Task: estimate the HSE06 hybrid DFT result for orthorhombic Cd2OS [C222, orthorhombic].
Answer: ΔEf -0.85 eV per atom